Ga2Mn2MgSi (P4mm, no. 99) was studied in r2SCAN+rVV10, where its density equals 5.27 g/cm3, its signed distance to the hull of all other phases (positive above) equals 149 meV per atom, its cohesion energy equals 3.40 eV atom⁻¹ and its electronic density of states at the Fermi level N(EF) equals 0.37 per eV per atom.

ZrPd2Zn (Fm-3m) was studied in r2SCAN, where its net spin moment equals 0.0 μB/atom.